Computed values

a-SiO2 (4.1 OH/nm²), MoF6 adsorbed on a full inhibitor layer of acetic acid (bound by AcOH + OH* → C2H3O2* + H2O; 3.4 per nm²), 1.45 nm² supercell, gas pressure 10 Pa / transition-state theory on rev-vdW-DF2//r2SCAN+rVV10 (remark: not checked against measurements; one patch of a glass that a learned potential made; the slab has a lower form; with estimated vibrations) / log10 of the equilibrium fractional coverage by the intact molecule, ignoring reactions (400 °C) -13.1
bare tungsten(110), (1,3-cyclohexadiene)(p-cymene)ruthenium adsorbed, 1.13 nm² supercell, gas pressure 10 Pa / transition-state theory on optB88-vdW//r2SCAN+rVV10 (remark: not checked against measurements; crowded by its periodic images; the adsorbed molecule has a nearly broken bond) / log10 of the equilibrium fractional coverage by the intact molecule, ignoring reactions (250 °C) 0.0